First-principles data

r2SCAN (VASP) gives Sn on As's site at the extrinsic stacking fault on (111) in GaAs [F-43m] (charge -1) (remark: not checked against measurements; uncertain by about 0.005 eV from the potential step across the fault) a segregation energy (on the site nearest the fault plane, negative if bound, from the side of the polar fault on which the guest's energy is lower) of 0.004 eV and a segregation energy (on the lowest site near the fault, negative if bound, from the side of the polar fault on which the guest's energy is lower) of -0.010 eV.